DFT results

ScWO4 (0 1 0) surface (space group Cmmm, orthorhombic), film thickness 13.9 Å by DFT-HSE06 => theoretical energy band gap 0.00 eV
BaCoRhGe2 (space group I-4m2), (100) surface, 6.1 Å film by DFT-PBEsol => theoretical energy band gap 0.00 eV
Ti5AlSb2 (1 0 1) surface (space group I4/mcm, tetragonal), film thickness 6.9 Å by HISS => theoretical energy band gap 0.00 eV
Mn3Co, (0001)-oriented film, ≈8 Å thick, Co → Ir substitution at the outermost Co sites by DFT (LDA) => theoretical energy band gap 0.00 eV